Calculated properties

compound & space group & system & method & remark & result \\
\hline
Ga on Si's site near the interface of amorphous SiO2 on amorphous InGaZnO4 (model 2) & - & 2.8 Å into the amorphous SiO2 from interface 1, at a site bonded to 4 O, Fermi level at the VBM of amorphous InGaZnO4, against α-Ga and Si & HSE06 & one site in one model; a hybrid's energy for a metal is a doubtful reference; not checked against measurements & ΔHf (q = +1) 5.23 eV; ΔHf (q = 0) 6.02 eV; ΔHf (q = -1) 6.67 eV \\
Be at an W site in a-W4N & - & unweighted average over sites & RPBE on r²SCAN geometries & not checked against measurements; a learned potential made the glass & E_sub with μ_Be and μ_W set to the bulk elements 0.11 eV \\
(0001) surface of AlN, three quarters of its topmost aluminum atoms capped by NH2 and the remainder by NH3, following adsorption of 1.0 HCl per square nanometer & - & periodic surface cell, 1.00 nm² in area & r²SCAN+rVV10 & a rebuilt layer, which a real surface needn't reach; the polar slab has an unscreened field & mean Bader charge before modification of surface N bonded to 1 H of the added atoms -2.49 e; average Bader charge on surface N atoms with 1 added H, after surface modification -2.07 e; mean interatomic distance, prior to modification, along the N–Al back bonds that stay intact, for surface N binding 1 added H 1.887 Å; mean d(N–Al) of intact back bonds, post-modification, surface N with 1 added H 1.890 Å \\
CH3CHI(ads) on Rh(111) with an initial acetylacetonate coverage of 1.9 per nm² & - & 1.57 nm² cell, acac: acetylacetonate & rev-vdW-DF2 & - & total net Bader charge summed over the adsorbate atoms 0.01 e; work function change upon adsorption, ΔΦ -0.17 eV; wavenumber of the stiffest harmonic adsorbate mode 2992 cm⁻¹ \\
ZnInGaO4 & R3m & Si on O's site, ordered model, (1 Zn + 3 In)-coordinated O site, charge +4, Si relaxed off the site, like an interstitial beside a vacancy, no free-carrier scattering, 1e20 defects/cm³, averaged over directions & r²SCAN + T-matrix and Boltzmann transport & this method missed its lab check on dopants that give free carriers; the defect's scattering is probably a little low; the real, disordered material conducts heat much less well; rough, as an atom is too loosely held to be harmonic & 300 K lattice thermal conductivity with phonon MFPs boundary-limited to 20 nm 3.73 W/(m K); 300 K lattice thermal conductivity with phonon MFPs boundary-limited to 100 nm 5.14 W/(m K); 300 K lattice thermal conductivity with phonon MFPs boundary-limited to 1000 nm 7.27 W/(m K) \\
the reaction MoH2Cp2* → MoH2(cyclo[CCHCHCHCH])(Cp)* + H* on Mo(110) precovered with 6.8 O per nm² & - & 1.75 nm² cell & rev-vdW-DF2 & - & E_ZPE(TS) − E_ZPE(IS) -0.17 eV \\
rutile GeO2:Ti (P42/mnm) with Ti_Ge on 6.25% of Ge sites, 2.2×10²¹ cm⁻³ & - & without spin-orbit coupling, periodic arrangement of neutral dopant atoms, undoped bulk r2SCAN cell dimensions & HSE06 on r²SCAN geometries & not checked against measurements & mean energy of the second-lowest Ti d level in the conduction band relative to the VBM 4.72 eV; E_min − E_VBM of the second-lowest Ti d level in the conduction band 4.60 eV; top of the next-to-lowest Ti d band inside the conduction band, referenced to the VBM 4.83 eV; filling of the second-lowest Ti d level in the conduction band 0.0 %; Ti site projection of the second Ti d-derived level from the bottom of those in the conduction band 84 % \\
diamond (C) & - & beryllium–vacancy pair (V_{C}–Be_{C}), net spin moment: 1 μB for charge +1, 0 μB for charge 0 & HSE06 + one-dimensional multiphonon theory & such values missed their lab check badly, and real capture can be far faster & hole trapping cross-section at 300 K, direct multiphonon mechanism, trap charge 0 before capture 3e-17 cm²; hole trapping cross-section at 150 K, direct multiphonon mechanism, trap charge 0 before capture 4.4e-17 cm²; hole trapping cross-section at 450 K, direct multiphonon mechanism, trap charge 0 before capture 2.2e-17 cm²; hole capture coefficient Cp at 300 K by direct multiphonon capture, initial charge state 0 4.5e-10 cm³/s; thermal activation energy of σp near 300 K, hole capture by the defect in charge state 0 -0.02 eV \\
the reaction Ru(C2H5)Cl(CO)3* → RuCl(CO)3* + C2H5* on Al/Ru-terminated RuAl(110) & - & - & harmonic transition-state theory on r²SCAN+rVV10//rev-vdW-DF2 & the same calculation in rev-vdW-DF2 missed its lab check on barriers; a ligand is bound by another atom than usual; the slab's lower magnetic state isn't used & log₁₀ of the forward rate constant kf (s⁻¹) at 200 °C -4.9; log₁₀ of the forward rate constant kf (s⁻¹) at 300 °C -1.8; log₁₀ of the forward rate constant kf (s⁻¹) at 400 °C 0.5 \\
solid Fe(C5H4F)2 (C5H4F has SMILES Fc1cc[cH-]c1) & - & molecular solid crystallizing in P21/c, primitive cell containing 4 formula units & r²SCAN+rVV10//rev-vdW-DF2 & the same calculation in rev-vdW-DF2 missed its lab check on differences between like compounds & vibrationless sublimation energy Δ_subE at 0 K 99.1 kJ mol⁻¹; heat of sublimation at 298 K 93.2 kJ mol⁻¹ \\
bare α-Al2O3(0001) & - & surface Al atom (bonded to 3 O, and to Cl of the adsorbate; 0.7 Å above the adsorbate-free surface's top heavy atom) beside intact adsorbed WOCl4, coverage 0.73 per nm² & PBEsol ΔSCF on r²SCAN+rVV10 geometries & its lab check passed, but had no case like this; partly dissociated, with a bond stretched by over 18%; its calibration, in a metal, may not carry over; at best metastable, as a reacted form is lower; a bond of the surface opens & BE(Al 2p3/2) relative to E_vac of the surface prior to adsorption (single-line experimental calibration) 79.14 eV \\
NbAl3 & I4/mmm & Re migration by the vacancy mechanism, starting from Re on Al's site and a vacancy of Al, whose lowest pair has Re moved to Nb's site & r²SCAN & this method missed its lab check; an upper bound & activation energy of diffusion at a fixed vacancy concentration 0.78 eV \\